DFT results

HfF4(100), reaction Hf(NH2)4* → Hf vacancy + Hf(NH2)4(g) at a top Hf atom (originally bonded to 6 F), 1.52 nm^2 surface supercell | r²SCAN+rVV10 (remark: not checked against measurements) | E_des of the etch product 4.88 eV